| Formula | Space group | System | Functional | Remark | Result |
|---|---|---|---|---|---|
| Nb2Cr2C3 | C2/m | - | r2SCAN | - | atomic volume 11.1 Å³ per atom |
| Ti3NbC4 | Cmmm, orthorhombic | treated as non-magnetic | r2SCAN | - | enthalpy of formation -0.92 eV atom⁻¹ |
| BiNb15N20 | Cm, monoclinic | - | r2SCAN | - | bulk modulus 249 GPa |
| NaLi15Ta16O48 | P-1, triclinic | (01-1) surface | r2SCAN | perhaps lowered by a distortion | surface energy 1.01 J m-2 |
| MgCd4Te5 | I-4m2 | neutral Cd vacancy | r²SCAN+rVV10 | - | M_tot(with vacancy) − M_tot(pristine) 0.00 Bohr magnetons |
| GdHO | Pnma, orthorhombic | - | r2SCAN | - | maximum local magnetic moment 6.85 Bohr magnetons; saturation magnetisation μ_0M_s 0.00 T; FM stabilisation energy against the most favourable competing order -7 meV per magnetic atom |
| pucherite (BiVO4) | - | (010) surface, against: water | HSE06, as a correction to r²SCAN | - | IP_HSE06 8.18 eV; E_vac − E_C (HSE06) 4.45 eV |
| Na2BaHgSb2 | Pmc2_1, orthorhombic | - | HSE06 | - | calculated band-gap energy 0.10 eV |
| La2PtO4 | I4/mmm | no spin | r2SCAN | - | enthalpy of formation -2.77 eV atom⁻¹ |
| Ti3RhC2 | P6_3/mmc, hexagonal | (0001) surface | r2SCAN | - | surface energy 2.25 J m-2 |
| ZrNb2C2 | R-3m, rhombohedral | (01-15) surface | r2SCAN | - | work function φ 4.02 eV |
| SrCa3Ti4O12 | Pm, monoclinic | - | HSE06 | - | mass density 4.34 g/cc; decomposition energy ΔE_d (compound minus competing phases) 10 meV per atom |
| TbTi4N6 | Cmcm | - | PBEsol | 4f moments left out | magnetization M 0.00 Bohr magnetons per atom |
| Sc2CoAgSn2 | P21/m | - | r²SCAN+rVV10 | the magnetic order is undecided | maximum local magnetic moment 1.43 Bohr magnetons; saturation magnetisation μ_0M_s 0.00 T; unsigned degree of spin polarisation at E_F 0.00 %; FM stabilisation energy against the most favourable competing order -3 meV per magnetic atom |
| InAsS | P2_1/m, monoclinic | - | HSE06 | - | calculated band-gap energy 1.18 eV |
| MnCu5 | C2/m | - | r2SCAN | - | enthalpy of formation 0.00 eV atom⁻¹ |